Calculated properties

orthorhombic Fe4Pt2Au3 (space group Imm2, no. 44) / EAM (force field) / volume 13.7 A^3/atom
Sc4CoAg3 (space group P4/mmm), +1.2% uniaxial strain along [001] / EV93 / mean density of states in a window of roughly ±0.2 eV centred on EF 0.817 states/eV per atom / spin polarization near the Fermi level 1.88 % / maximum local spin moment 0.968 μ_B
Mg6Te5Se (space group C2/m), +1.2% shear strain between [001] and [010] / GGA-PBEsol / total energy per atom referenced to zero strain 0.379 meV atom⁻¹ / tangential stress 0.408 GPa
tetragonal AgIn2AsSe2 (space group I-4m2, no. 119) / WC (remark: without LO-TO splitting) / top zone-centre optical mode 222 1/cm
cubic barium titanate (space group Pm-3m, no. 221), applied [001]–[110] shear of +3% / r²SCAN / total energy per atom referenced to zero strain 4.767 meV atom⁻¹ / tangential stress 3.975 GPa
trigonal Sc2C (discandium carbide) (space group P-3m1, no. 164), -2.25% (0001) biaxial strain / rVV10 / mean density of states in a window of roughly ±0.2 eV centred on EF 0.823 states/eV per atom / mean Fermi velocity ⟨vF⟩ 2.034 10⁵ m/s / total energy per atom referenced to zero strain 14.30 meV atom⁻¹ / average in-plane normal stress (+ tensile, − compressive) -5.897 GPa
tetragonal Ca3ScAu4 (space group P4/mmm, no. 123) / HSE (remark: doubtful: it includes the strain energy of another functional's geometry) / formation enthalpy -0.75 eV per atom
Pb3Sn3S2Se4 (space group P-3m1) / r²SCAN (remark: without LO-TO splitting) / top zone-centre optical mode 228 1/cm
orthorhombic Cs2PtSb2 (space group Cmcm, no. 63) / r²SCAN / ΘD (elastic) 101.5 K
V3HfCN3 (space group P4/mmm) / PET-OMat-S (machine-learned potential) / B0 251 GPa
orthorhombic Fe3Pt4Al (space group Pmmm, no. 47) / r²SCAN / volume 14.0 A^3/atom
Sc3Ni2Cd (space group P4/mmm) / GGA-PBEsol (remark: doubtful) / elastic constant C11 134.0 GPa / elastic constant C12 83.27 GPa